Task: estimate the TASK result for defect complex of an oxygen vacancy and an added selenium atom near the a-SiO2/a-InGaZnO4 heterointerface (1.3 Å into the amorphous InGaZnO4 from interface 1) (remark: one site in one model; a metastable level in HSE06; the glass itself may hold the carrier; includes a wider rearrangement of the stack; an unsure charge correction; the same calculation in HSE06 missed its lab check).
Answer: (+4/+3) charge transition level above the a-InGaZnO4 VBM 1.66 eV